Calculated properties

4H-CSi, Sc–O complex (Sc_Si–O_i), 4H polytype, charge -1, on the Si site with 4 C at 1.88 to 1.89 Å and the C site with 4 Si at 1.89 Å, atom: Sc with 1 O at 2.00 Å and 5 C at 2.12 to 2.90 Å, part of the defect
functional: HSE06 ΔSCF on r2SCAN geometries
remark: such values missed their lab check, which had only other elements
Sc 2p core-level binding energy shift relative to substitutional Sc on the Si site in charge state -1: -0.31 eV

In-Ga-Zn oxide (amorphous, 1:4:1 metal atomic ratio), In atom (bonded to 6 O; to 5 O without the defect; 3.17 Å from the defect) at an O vacancy holding one H (charge -1; as H on metal; the missing O was bonded to 1 In and 2 Ga; nearest metals In at 1.7 Å, Ga at 1.9 Å, Ga at 1.9 Å, Ga at 3.2 Å and Ga at 3.6 Å)
functional: LAK on r2SCAN geometries
remark: such values missed their lab check, which had only other elements; a learned potential made the glass; metals trap two of the electrons, and in HSE06 such forms are almost never as stable as charge +1
¹¹⁵In quadrupolar coupling constant C_Q: -113 MHz

a-InGaO (In:Ga = 2:1), O atom (bonded to 2 In and 1 Ga at 1.97 to 2.14 Å), defect-free, quenched sample 3
functional: LAK on r2SCAN geometries
remark: such values missed their lab check; a learned potential made the glass
electric quadrupole coupling constant C_Q of the O-17 nucleus: 3.81 MHz

boron in place of an tungsten atom in amorphous WSi2, mean over sites
functional: PBEsol on r2SCAN geometries
remark: not checked against measurements; a learned potential made the glass; some hops differ from the host atom's; only 1 site gave a value; sites were chosen for an easy hop of the host's atom
dopant–vacancy pair binding energy, adjacent W vacancy, positive if attractive: 0.28 eV
excess activation energy of vacancy-mediated hopping over W's own (hop barrier difference less vacancy binding): -0.82 eV

tetragonal HfO4Si [I41/amd, no. 141], Si–vacancy complex (Si_Hf–V_O), charge +1, spin 1/2, about Cs symmetry, nucleus: Hf with 8 O at 2.10 to 2.28 Å, 3.65 Å from the atom with the most spin
functional: DD-PBE0 on HSE06 geometries
remark: this charge is never the stable one
Voronoi spin population of the atom: 0.011 electrons

a shorted capacitor of polar (Pca21) HfO2 (001) between W(110) electrodes, 8 cation planes thick, bcc W strained to fit the film, abrupt single-domain model, polarization counted from cubic fluorite, with 1/2 N added for each outermost cation at its top interface, at the top electrode
functional: RPBE on r2SCAN+rVV10 geometries
remark: the same calculation in r2SCAN+rVV10 missed its lab check; includes any change in the interface's bonding
Φn(P away from electrode) − Φn(P toward electrode): -0.04 eV

hydroxylated monoclinic HfO2(-111), with 2.3 terminal OH and 2.3 bridging OH per nm², O atom (bonded to C and Ti, and to Hf of the surface; one of 3 alike) of intact adsorbed Ti(OMe)4, coverage 0.76 per nm²
functional: r2SCAN ΔSCF on r2SCAN+rVV10 geometries
remark: not checked against measurements; a bond of the surface opens
core-level O 1s binding-energy shift (relative to O bonded to C and Ti in gaseous Ti(OMe)4): 0.49 eV
initial-state part of the O 1s shift (relative to O bonded to C and Ti in gaseous Ti(OMe)4): 1.68 eV
final-state (screening) part of the O 1s shift (relative to O bonded to C and Ti in gaseous Ti(OMe)4): -1.19 eV

h-BN [P63/mmc], vacancy of B, net spin 2 μB at charge -1 and 1 μB at charge -2
functional: HSE06
remark: one vibration describes it poorly; such values missed their lab check
mean number of phonons emitted (Huang–Rhys factor) on relaxing in charge state -1 from the charge -2 geometry: 45
ħΩ (charge -1, -1/-2 configuration coordinate): 28 meV
mean number of phonons emitted (Huang–Rhys factor) on relaxing in charge state -2 from the charge -1 geometry: 10
ħΩ (charge -2, -1/-2 configuration coordinate): 82 meV
full width at half maximum of the emission band at 0 K for hole capture at charge -2: 0.39 eV